{"formula": "metal-insulator-metal stack (monoclinic HfO2(001), TaN(001) electrodes)", "case": "Hf atom (bonded to 5 O at 1.98 to 2.68 Å and 1 N at 2.10 Å; 2.6 Å from the defect's centre; 2.5 Å into the monoclinic HfO2(001) from the electrode's outer plane) at an O vacancy (1.9 Å into the monoclinic HfO2(001) from the electrode's outer plane) in a stack", "xc": "r2SCAN ΔSCF", "remark": "atoms' shifts narrowly missed their lab check; one small model of the interface; the stack has a lower, rebuilt form; atoms move off their sites; a final state screened by an electron from the metal, up to 1 eV under the poorly screened one; the oxide's binding energies are probably too high", "offset of the solid's Fermi-referenced Hf 4f binding energy from the vacuum-referenced Hf 4f ionization energy of gaseous HfF4 [eV]": -9.40}